First-principles data

- monoclinic HfO2, Si(Hf)-V(O) pair, on the O site with 3 Hf neighbours at a mean 2.08 Å, net spin 1 μB at charge +1 and 0 μB at charge 0, in a metastable form at charge 0: HISS (remark: one charge is never the lowest (negative U); the host also self-traps holes; such values missed their lab check) vertical emission energy if radiative (hole capture at charge 0) 3.96 eV, vertical photoionization energy (hole release from charge +1) 6.44 eV